| Formula | Case | Theory | Remark | Result |
|---|---|---|---|---|
| a-SiO2 (4.1 OH/nm²) | reaction Hhfac → hfac* + H* (by O-H scission, opening one of the surface's Si-O bonds; Hhfac = hexafluoroacetylacetone (enol)), cell footprint 1.45 nm² | HSE06-D3(BJ)//r2SCAN+rVV10 | not checked against measurements; one patch of a glass that a learned potential made; the slab has a lower form | E(adsorbed products) − E(separated reactants) -0.24 eV |
| bare Cu(111) | reaction C4H10O3P* + H2 → BuPO3H2 + H* at a full inhibitor layer of butylphosphonic acid (bound by BuPO3H2 → PC4H10O3* + ½ H2; 5.4 per nm²), 1.48 nm² cell, gas at 10 Pa | transition-state theory on r2SCAN+rVV10 | this method missed its lab check on layers' densities and losses; includes a rearrangement of the surface; other bonds change too; the saddle may be that of another motion; the top comes before the co-reactant splits | log10(r_net / s⁻¹) per site at 150 °C, competing reactions neglected -9.5; log10(r_net / s⁻¹) per site at 250 °C, competing reactions neglected -6.8; log10(r_net / s⁻¹) per site at 350 °C, competing reactions neglected -5.2; log10(r_net / s⁻¹) per site at 450 °C, competing reactions neglected -4.0 |
| gas-phase dissociation NEt2 → CH3CH2NCH2 + CH3 | parent molecule: diethylaminyl radical | B2GP-PLYP-D3(BJ)//ωB97X-D3(BJ) | not checked against measurements | ΔE_diss(0 K) 0.93 eV |
| B4 ZnO | Mg substitutional on Zn (Mg_Zn), electrically neutral | r²SCAN | - | nearest-neighbor Mg–O distance (4 O atoms) 1.96 Å; Mg–O stretching force constant for the 4 nearest O neighbors 6.7 eV/Å² |